Compound	Space group	Theory	Result
Ag3Se2	P-421m, No. 113	r2SCAN	magnetic moment 0.10 μ_B/atom
Tl3Al13S21	Cm	r2SCAN	valence-band hole effective mass at an angle of 2° to c 5.2 m₀; hole effective mass along the b axis 7.4 m₀
K2Co(SO4)2·6H2O	P21/c	r2SCAN+U	compression modulus 28 GPa
MgGa4Sn	P-1	r2SCAN	Ga 4s PDOS at E_F (states/eV/Ga atom) 0.075; Ga 4p PDOS at E_F (states/eV/Ga atom) 0.25; Sn 5s PDOS at E_F (states/eV/Sn atom) 0.071; Sn 5p PDOS at E_F (states/eV/Sn atom) 0.37
Ir2GeSi	P21/c	r2SCAN	lightness (L*) 69; CIELAB red-green coordinate a* -1; b* value -4; chroma in the CIE L*a*b* colour space 4
Ba2CaCuV2F14	C2/c	r2SCAN+U shifted to the HSE06 gap	refractive index (589 nm, 44° from c) 1.56; real part of the refractive index at 589 nm with the electric field 42° off the a axis 1.59; refractive index n_b at 589 nm 1.60
C27H29NO6S	P1, No. 1	r2SCAN+rVV10	m*_DOS (electrons) 6.5 m₀; CB effective density of states at 300 K 4.2e+20 cm⁻³; gap to the next-higher conduction band 0.46 eV; hole effective mass 31 m₀; valence band DOS mass 12 m₀; VB effective density of states at 300 K 1.1e+21 cm⁻³
Sc4PS3	Cmmm	r2SCAN	visible transmittance T_vis at a film thickness of 10 nm 79 %; energy width ΔE of the hyperbolic window 0.00 eV; average interband ε₂ between 800 and 2500 nm 12